zinc-blende GeSi by DFT-r2SCAN => hole mass (harmonic mean over directions) 0.157 m_e
HgMgS2 [P3m1] by DFT-PBE => hole mass (harmonic mean over directions) 0.342 m_e, shear modulus (Hill average) 16.85 GPa, Young's modulus (Hill average) 45.68 GPa, elastic constant C11 77.02 GPa, elastic constant C12 44.71 GPa
Al2As3GaInP [Pm], +0.5% biaxial strain in the (001) plane by RPBE (remark: doubtful) => hole mass (harmonic mean over directions) 0.196 m_e
BiClF2La2 [P4mm] by DFT-r2SCAN (remark: doubtful) => hole mass (harmonic mean over directions) 0.296 m_e
GeO8Ti3 [Pmmm] by PW91 => hole mass (harmonic mean over directions) 2.111 m_e
O5TaV [Pm], at 4.5 GPa by DFT-PBEsol => hole mass (harmonic mean over directions) 1.851 m_e
In2SSe [P-6m2] by r²SCAN+D4 => hole mass (harmonic mean over directions) 0.255 m_e
B3NP2 [Imm2] by DFT (LDA) => hole mass (harmonic mean over directions) 0.295 m_e
PbTi2SnO6 [P4/mmm] by DFT-r2SCAN => hole mass (harmonic mean over directions) 0.411 m_e
Ga4In4SSe7 [Pm], +1.2% uniaxial strain along [010] by r²SCAN+D3(BJ) => hole mass (harmonic mean over directions) 0.262 m_e, energy relative to the unstrained cell 0.815 meV/atom, uniaxial stress, positive in tension 0.874 GPa
CaHf2O5 [Cmcm], +0.75% biaxial strain in the (001) plane by DFT (LDA) (remark: doubtful) => hole mass (harmonic mean over directions) 1.395 m_e
Sc7InN8 [P2/m], at 6 GPa by DFT-PBE => hole mass (harmonic mean over directions) 0.429 m_e
MgTe2Zn [R3m] by DFT-PBEsol => hole mass (harmonic mean over directions) 0.267 m_e
Al2HfO6Sr [Imm2] by AM05 (remark: doubtful) => hole mass (harmonic mean over directions) 1.237 m_e
AsB3GaN3 [Pmm2] by PBE+D3(BJ) (remark: doubtful) => hole mass (harmonic mean over directions) 0.394 m_e
AlInNa2O12Si4 [C2], -1.2% biaxial strain in the (001) plane by mBJ => hole mass (harmonic mean over directions) 2.916 m_e